γ-Si3N4 (space group Fd-3m), at 16 GPa / GFN1-xTB (tight binding) / hole effective mass (harmonic mean over directions) 0.911 m_e